IrAg$_{2}$Zn$_{6}$ in C2/m by r2SCAN => Ag–neighbour distance averaged over the 12 closest atoms 2.783 Å
FeAg$_{5}$PdCu$_{2}$ in Fmm2 by PBEsol => Ag–neighbour distance averaged over the 12 closest atoms 2.782 Å
IrNi$_{6}$CuAg$_{4}$ in Imm2 by PBEsol => Ag–neighbour distance averaged over the 12 closest atoms 2.640 Å
Zr$_{2}$V$_{2}$Cu$_{3}$AgGa$_{8}$ in Fmm2 by r2SCAN => Ag–neighbour distance averaged over the 12 closest atoms 2.722 Å
AgAu$_{4}$In in C2 by r2SCAN => Ag–neighbour distance averaged over the 12 closest atoms 2.951 Å, Au–neighbour distance averaged over the 12 closest atoms 2.949 Å
RhCuAg$_{7}$ in Imm2 by r2SCAN => Ag–neighbour distance averaged over the 12 closest atoms 2.847 Å
Pd$_{2}$Au$_{5}$Ag$_{2}$ in C2/m by r2SCAN => Ag–neighbour distance averaged over the 12 closest atoms 2.886 Å
Ni$_{8}$CuAg$_{5}$ in Amm2 by r2SCAN => Ag–neighbour distance averaged over the 12 closest atoms 2.733 Å
Mg$_{2}$Au$_{3}$Ag$_{3}$Hg in Cm by PBEsol => Ag–neighbour distance averaged over the 12 closest atoms 2.898 Å, Hg–neighbour distance averaged over the 12 closest atoms 2.929 Å
Mn$_{2}$Pd$_{3}$Ag$_{6}$ in C2/m by PBEsol => Ag–neighbour distance averaged over the 12 closest atoms 2.804 Å
Ni$_{4}$Au$_{2}$Cu$_{2}$Ag in Cm by r2SCAN => Ag–neighbour distance averaged over the 12 closest atoms 2.676 Å, Cu–neighbour distance averaged over the 12 closest atoms 2.637 Å
IrNi$_{6}$Cu$_{2}$Ag$_{3}$ in Immm by PBEsol => Ag–neighbour distance averaged over the 12 closest atoms 2.601 Å